First-principles data

When CaLa2PbO6 (space group R-3) is calculated with PBEsol, the mean electron effective mass is 0.64 m_e.

When SnGe2O6 (space group P-31m, #162) is calculated with LDA, the mean electron effective mass is 0.21 m_e.

When Ga4AlBAs4Sb2 (space group Cm, #8) is calculated with PBEsol, the mean electron effective mass is 0.05 m_e.

When SnMgSeTe (space group P63mc) is calculated with rev-vdW-DF2, the mean electron effective mass is 0.33 m_e.

When CsPbCoH6 (space group Cm, #8) is calculated with optB86b-vdW (remark: doubtful), the mean electron effective mass is 0.96 m_e.

When Li2BaSiO4 (space group I-42m, #121) (under biaxial strain of -2% in the (100) plane) is calculated with TASK (remark: doubtful), the mean electron effective mass is 1.42 m_e.

We ran r2SCAN on BaMgBiF (space group P4/nmm, #129) and found that its mean electron effective mass is 0.34 m_e.

When RbKHgTe (space group F-43m) is calculated with LDA, the mean electron effective mass is 0.34 m_e.

We ran GLLB-SC on ordered Ba0.25Sr0.75Se0.25Te0.75 (space group Amm2, #38) (remark: doubtful) and found that its mean electron effective mass is 0.39 m_e.

When C10H4N2S2 (space group P-1, #2) is calculated with LDA, the mean electron effective mass is 2.02 m_e.

We ran GLLB-SC on SbAs3Se6 (space group P2_1/m, #11) and found that its mean electron effective mass is 0.26 m_e.

We ran optB88-vdW on NiPtO4 (space group P-3m1, #164) (-3% [0001] uniaxial strain) (remark: doubtful: the gap is so narrow that the bands may be inverted) and found that its mean electron effective mass is 1.19 m_e.

When Ga2Si2O7 (space group C2/m, #12) is calculated with PBEsol, the mean electron effective mass is 0.37 m_e.

We ran r2SCAN on Cs2SnF4I2 (space group I4/mmm, #139) and found that its mean electron effective mass is 0.50 m_e.

We ran r2SCAN on YTaN2O (space group P4mm, #99) (external pressure of 10 GPa) and found that its mean electron effective mass is 0.23 m_e.

We ran r2SCAN on YBr3 (space group P6_3/m, #176) (remark: doubtful: it relaxed to a cell whose proportions differ from the given one's by over 8%) and found that its mean electron effective mass is 1.42 m_e.

When MgAl2GeO6 (space group R3) is calculated with r2SCAN, the mean electron effective mass is 0.43 m_e.

We ran v2-sregTM on Fr3KBr4 (space group Cmmm, #65) and found that its mean electron effective mass is 0.37 m_e.

We ran TASK on Ne (space group Im-3m, #229) (under biaxial strain of +3% in the (001) plane) and found that its mean electron effective mass is 0.76 m_e. When unstrained Ne (solid, Fm-3m) is measured, the electron mass is 0.5 m_e (from Wannier series of methyl iodide impurity, impurity absorption spectra).

We ran PBEsol on Mg3SnSe2Te2 (space group R3m, #160) (remark: doubtful: the gap is so narrow that the bands may be inverted) and found that its mean electron effective mass is 0.23 m_e.

We ran r2SCAN on KMgCuS2 (space group P2/c, #13) and found that its mean electron effective mass is 0.76 m_e.

When AuRhO2 (space group R-3m, #166) (+5.4% shear deformation between [1-100] and [0001]) is calculated with TASK (remark: doubtful), the mean electron effective mass is 0.52 m_e.

When C38H22 (space group P2_1/c, #14) (external pressure of 0.5 GPa) is calculated with HSE06+D3(BJ) (remark: doubtful), the mean electron effective mass is 2.87 m_e.

We ran r2SCAN on Cs2AgIrCl6 (space group Fm-3m) and found that its mean electron effective mass is 0.41 m_e.

When GaSeTe (space group P1, #1) is calculated with PBEsol (remark: doubtful), the mean electron effective mass is 0.15 m_e.

We ran HSE06 on Ag2POF5 (space group Imm2, #44) and found that its mean electron effective mass is 0.60 m_e.

We ran PBEsol on YGe2TaO8 (space group I-4m2, #119) (remark: doubtful) and found that its mean electron effective mass is 0.45 m_e.

When ordered SrSe0.25Te0.75 (space group Cmmm, #65) (+2.4% [100] uniaxial strain) is calculated with PBEsol+D3 (remark: doubtful), the mean electron effective mass is 0.36 m_e.

We ran r2SCAN+D3(BJ) on C6H6N4O2 (space group P-1) (at 6 GPa) (remark: doubtful: the cell isn't fully relaxed) and found that its mean electron effective mass is 2.00 m_e.

We ran LDA on ZrS3 (space group Cmcm) (at 3 GPa) and found that its mean electron effective mass is 0.71 m_e.

We ran rev-vdW-DF2 on C6H8Te4 (space group P1, #1) (external pressure of 4 GPa) and found that its mean electron effective mass is 0.74 m_e.

When La2ScAlO6 (space group I4/m, #87) is calculated with PBEsol, the mean electron effective mass is 0.68 m_e.